O + Zn(C2H5)2 → OH + Zn(C2H4)(C2H5) (abstraction, gas phase) by r2SCAN-D4//ωB97X-D3(BJ) => enthalpy change from reactants to products at 298 K -67.2 kJ/mol
anosovite-type N5Ta3, gold replacing tantalum, on the 8f site with 6 N neighbours at a mean 2.09 Å by DD-RSH-CAM (remark: spin-orbit coupling matters here, and is left out; less sure for a partly filled d or f shell) => transition level (0/−2) above Ev 1.21 eV, transition level (0/−2) below Ec 1.10 eV, transition level (−2/−4) above Ev 1.51 eV, transition level (−2/−4) below Ec 0.80 eV
bare W(110), surface W atom (bonded to H and 10 W, and to 2 C of the adsorbate; 0.1 Å above the adsorbate-free surface's top heavy atom) beside intact adsorbed butanal, coverage 0.88 per nm² by RPBE ΔSCF on r2SCAN+rVV10 geometries (remark: its lab check passed, but had no case like this) => EB(W 4f7/2) (EF = 0, calibrated to one experimental line) 31.38 eV, W 4f7/2 core-level shift with respect to the substrate line -0.01 eV
gas-phase dissociative electron attachment e⁻ + Y(iPr)Cl2 → YCl2 + iPr⁻ by r2SCAN-D4//ωB97X-D3(BJ) (remark: not checked against measurements) => thermodynamic threshold energy at 0 K 2.87 eV
B2Zr (space group #191), Li in solid solution, rich limits set by the pure elements or spontaneous vacancies, ignoring other compounds by PBEsol on r2SCAN geometries (remark: not checked against measurements; may not be converged with the cell's size; this route is in doubt) => equilibrium Ea for interstitial diffusion from the ground-state site, Zr-rich 3.41 eV, equilibrium Ea for interstitial diffusion from the ground-state site, B-rich 6.65 eV
anatase-phase TiO2/SiO2 superlattice with (100) interfaces, 3 and 1 cation planes in turn, stress-free, space group Pmma, the ideal anatase cell's axes by PBEsol on r2SCAN+rVV10 geometries (remark: not checked against measurements) => site-averaged aa component of the O Born effective charge tensor -2.82 e, mean O BEC along b -2.96 e, Born effective charge along c averaged over all O ions -2.55 e
am-InGaZnO4, O atom (bonded to 2 In and 2 Zn; 2.74 Å from the defect) at an O vacancy holding one H (charge -1; as H on metal; the missing O was bonded to 3 In and 1 Zn; nearest metals In at 1.7 Å, Zn at 1.7 Å, In at 2.1 Å, In at 2.5 Å and Ga at 3.6 Å) by LAK on r2SCAN geometries (remark: such values missed their lab check; a learned potential made the glass; it may ionize in a larger cell; metals trap two of the electrons, and in HSE06 such forms are almost never as stable as charge +1) => ¹⁷O QCC (C_Q) 3.22 MHz
H–Si(100)(2×1) with one Si–H bond per dimer atom, band of the bend of CH bonded to two C (the 6th highest in wavenumber of 9 such; one mode per cell) at the reacting site after the step Si-H* + SiPh(OMe)3 → Si-SiPh(OMe)2* + MeOH, 1.2 nm² cell by DFT-PBEsol (remark: not checked against measurements; the product may have lower forms; rough, from few k-points) => infrared band strength per cell, summed over the two in-plane axes 0.0 km/mol
monoclinic ZrO2 (space group P21/c), Al on Zr's site next to C on O's site, charge +2, at a 3-fold site of O, C1 symmetry, local vibrational mode: the 2nd highest of 2, mainly a stretch of O-C by HSE06 at r2SCAN's lattice (remark: its lab check passed, but had no case like this) => harm. freq. 1071 cm^-1
4H-SiC(0001) passivated by one OH per top Si atom, reaction O-H* + AlMe3 → O-AlMe2* + CH4 (first ligand exchange), 0.98 nm² cell by transition-state theory on r2SCAN+rVV10 (remark: this method missed its lab check on barriers; a lower path may exist; on the hexagonally stacked one of this polytype's two terraces) => log10 k for the surface reaction of the adsorbed reactant (k in s⁻¹, 300 °C) 9.0, log10 k for the surface reaction of the adsorbed reactant (k in s⁻¹, 400 °C) 9.5
amorphous SiO2 film on amorphous InGaZnO4, In atom (bonded to 5 O at 2.04 to 2.37 Å; 2.9 Å from the defect's centre; 2.2 Å into the amorphous InGaZnO4 from the interface) at a Ga vacancy with added H (charge 0; 2.8 Å into the amorphous InGaZnO4 from the interface) in a stack by r2SCAN ΔSCF on HSE06 geometries (remark: atoms' shifts narrowly missed their lab check; one small model of the interface; includes a wider rearrangement of the stack) => In 3d chemical shift from the average binding energy in the bulk-like region of the amorphous InGaZnO4 in the absence of the defect 0.49 eV
added fluorine atom in amorphous Hf41Si11N48, in one cell, at the highest saddle of the easiest endless path, with nearby atoms Hf 2.12, Hf 2.12, Hf 2.20, N 2.40 Å away, without zero-point energy by RPBE on rescaled r2SCAN geometries (remark: not checked against measurements; a most stable site has a host atom moved to another place, and a lower one may have been missed; for H in metallic glasses such barriers are mostly above the measured ones; a learned potential made the glass) => activation energy for diffusion Qd 2.24 eV
gaseous Pt(PF3)2, name: bis(trifluorophosphine)platinum by binary-encounter-Bethe (BEB) theory on G0W0 levels//ωB97X-D3(BJ) (remark: not checked against measurements) => total electron-impact ionization cross section at 10 eV 0.240 Å², total electron-impact ionization cross section at 12 eV 1.23 Å², total electron-impact ionization cross section at 15 eV 2.77 Å², total electron-impact ionization cross section at 20 eV 5.64 Å², total electron-impact ionization cross section at 30 eV 11.2 Å², total electron-impact ionization cross section at 50 eV 16.5 Å²
InP, migration of the zirconium interstitial, path: the lowest for long-range travel, charge +4 by hybrid DFT (HSE06) (remark: the same calculation in r2SCAN missed its lab check) => minimum eigenvalue of ΔPij = Pij(saddle) − ⟨Pij(ground state)⟩, averaged over orientations, P being the elastic dipole tensor (positive for expansion) -4.5 eV, middle eigenvalue of ΔP = P_saddle − ⟨P_ground state⟩, with ⟨ ⟩ the average over orientations (positive for lattice expansion) 3.6 eV, highest principal value of the activation elastic dipole tensor (saddle point minus orientation-averaged ground state, positive for expansion) 3.6 eV
the reaction Rh(CH2CHCHCH2)(Cp)* → Rh(CH2CHCHCH2)* + (Cp)* on Rh(111) precovered with 7.6 CO per nm², 1.57 nm² cell by RPBE//rev-vdW-DF2 (remark: the top lies below the separated reactants or products) => transition-state level on the energy profile, with the gas-phase reactant as zero 1.12 eV, transition-state destabilisation relative to the clean surface, both energies referenced to the gas (positive = less stable) 1.72 eV
monoclinic Ga2O3, beryllium-hafnium pair (Be_{Ga}–Hf_{Ga}), charge 0, on the Ga site with 6 O at 1.94 to 2.08 Å and the Ga site with 4 O at 1.84 to 1.87 Å, atom: O with 1 Be at 1.73 Å, 1 Ga at 1.97 Å and 1 Hf at 1.97 Å, 1.7 Å from the defect by PBEsol ΔSCF on r2SCAN geometries (remark: such values missed their lab check) => O 1s binding energy shift with respect to the corresponding site in the pristine bulk -0.26 eV, O 1s core-level binding energy shift relative to the average over O sites in the perfect crystal -0.48 eV
Se on Si's site with added H near the interface of SiO2 on Si(001), 3.7 Å into the Si from interface 1 by hybrid DFT (HSE06) (remark: one site in one model) => spin-only total magnetic moment of the supercell, charge state -1 0.00 μ_B
the gas-phase protolysis Pt(CH3O)(CH3)(CO)2 + CH3OH → Pt(CH3O)2(CO)2 + CH4 by CCSD(T)//ωB97X-D3(BJ) (remark: the same calculation in ωB97M-V missed its lab check on transition metals' reaction enthalpies) => enthalpy change from reactants to products at 298 K 3.1 kJ/mol
a-InGaZnO (In:Ga:Zn = 2:3:1), In atom (neighbours O at 2.09, 2.10, 2.10 and 2.25 Å; nearest metal Ga at 3.21 Å; 2.03 Å from the defect) with the most spin in its sphere at an O vacancy with one H 3.3 Å away (charge 0; as H on metal; the missing O was bonded to 2 In, 1 Ga and 1 Zn; the metals nearest to the vacant site are In at 1.9 Å, In at 2.0 Å, In at 2.6 Å, In at 2.8 Å and Ga at 3.4 Å) by DFT (r2SCAN) (remark: not checked against measurements; a learned potential made the glass; this method's Ga and In couplings were 30 to 70% too small in two measured radicals; the isotropic part lacks core polarization; this form is never the stable one in HSE06) => isotropic hyperfine parameter a for In-115 2015 MHz, principal value of A(¹¹⁵In) with the smallest magnitude 1966 MHz, ¹¹⁵In hyperfine coupling tensor principal component (intermediate in magnitude) 1972 MHz, ¹¹⁵In A-tensor principal value (largest by absolute value) 2107 MHz
amorphous In-Zn oxide (In:Zn = 1:5), O atom (bonded to 4 Zn at 1.93 to 2.00 Å), defect-free, quenched sample 5 by DFT (r2SCAN) (remark: such values missed their lab check; a learned potential made the glass) => ¹⁷O QCC (C_Q) -1.75 MHz, quadrupolar asymmetry parameter ηQ 0.49
cubic AsB, silicon-vacancy pair (Si_{B}–V_{B}), charge -2 by DFT (r2SCAN) (remark: such values missed their lab check; one k-point can split like atoms by about 0.3 eV) => initial-state As 3d core-level binding energy shift relative to the pristine crystal for an atom 1.3 Å from the defect center -1.71 eV, initial-state As 3d BE shift vs. the perfect crystal (avg. of 2 atoms, 2.6 Å from defect center) -2.13 eV, initial-state As 3d BE shift vs. the perfect crystal (avg. of 2 atoms, 2.8 Å from defect center) -0.48 eV, initial-state As 3d core-level binding energy shift relative to the pristine crystal for an atom 3.5 Å from the defect center -2.05 eV, initial-state As 3d core-level binding energy shift relative to the pristine crystal for an atom 3.8 Å from the defect center -0.39 eV
AlN, boron-vacancy pair (B_{Al}–V_{N}), net spin 0 μB at charge +3 and 1 μB at charge +2 by DD-r2SCAN (remark: such values missed their lab check) => reorganisation energy λ for q = +3, starting at the q = +2 equilibrium geometry 1.36 eV, Huang–Rhys factor on the q = +3 potential energy surface, starting from the q = +2 structure 36, effective mode energy in charge state +3, one-dimensional +3/+2 configuration coordinate 34 meV, reorganisation energy λ for q = +2, starting at the q = +3 equilibrium geometry 1.36 eV, Huang–Rhys factor on the q = +2 potential energy surface, starting from the q = +3 structure 34, effective mode energy in charge state +2, one-dimensional +3/+2 configuration coordinate 36 meV
Cl2 adsorbed on an amorphous HfO2 surface carrying 6.7 F per nm², coverage 0.84 per nm², intact by r2SCAN+rVV10 (remark: one small patch, and a learned potential made the glass; the surface is metastable, as it has a lower form) => distortion energy of the surface on adsorption 0.05 eV, deformation energy of the adsorbate 0.01 eV, interaction energy between the deformed adsorbate and the deformed surface -0.73 eV, Ec^nl contribution to E_ads -0.30 eV, change in vibrational zero-point energy (ZPE) due to adsorption 0.02 eV, ω_max of the adsorbate (harmonic) 472 cm^-1
regular C-O bond near the SiO2/4H-SiC(1-100) interface, 0.4 Å into the amorphous SiO2 from interface 1, total charge 0, reaction: C-O + H2O → C-OH + H-O by DFT (r2SCAN) (remark: one path at one site in one model; may include a change elsewhere in the stack; the reactants have a lower arrangement; the products have a lower arrangement; only H's modes are counted, with one too many at the saddle; not checked against measurements) => ZPE correction to the forward barrier (H) -0.040 eV, zero-point energy contribution to the forward reaction barrier for deuterium -0.028 eV, change in reverse barrier height due to zero-point energy, H case -0.024 eV, change in reverse barrier height due to zero-point energy, D case -0.017 eV, change in reaction energy due to zero-point energy, for hydrogen -0.016 eV, ΔE_ZPE (reaction, D) -0.011 eV